Calculated properties

* BaAl2Se4 (#125): HSE06 hybrid DFT calculated VBM–CBM gap 3.89 eV